Simulation summary

r2SCAN run on Hf3PdAl3 (space group Cmcm) finished: average net Bader charge per Al atom = -0.27 e
r2SCAN run on NiCe2Se4 (space group P2_1/m) finished: average net Bader charge per Ce atom = 1.79 e, average net Bader charge per Ni atom = 0.29 e, average net Bader charge per Se atom = -0.97 e
r2SCAN run on hcp Lu finished: average net Bader charge per Lu atom = 0.02 e
r2SCAN+rVV10 run on C9H5N (space group P-1) finished: average net Bader charge per H atom = 0.10 e
r2SCAN+U+rVV10 run on NiHg2Cs2Br8 (space group C2/m) finished: average net Bader charge per Cs atom = 0.84 e, average net Bader charge per Hg atom = 0.71 e, average net Bader charge per Ni atom = 1.02 e, average net Bader charge per Br atom = -0.52 e
r2SCAN+rVV10 run on OsCs2I2Cl4 (space group I4/mmm) finished: average net Bader charge per Cs atom = 0.86 e, average net Bader charge per Os atom = 1.23 e, average net Bader charge per I atom = -0.34 e, average net Bader charge per Cl atom = -0.57 e
r2SCAN run on PtZr2Hf (space group P4/mmm) finished: average net Bader charge per Hf atom = 0.00 e
r2SCAN run on Ti5Zr (space group Cmmm) finished: average net Bader charge per Zr atom = -0.31 e, average net Bader charge per Ti atom = 0.13 e